[RPBE on rescaled r2SCAN geometries] Ru (ruthenium) [P6_3/mmc, No. 194], interstitial C paired with Cu substituting for Ru, 96-site supercell, 3.31 Å apart, sharing 3 host neighbours, C beside 6 Ru (remark: not checked against measurements): binding energy (positive for attraction) = 0.149 eV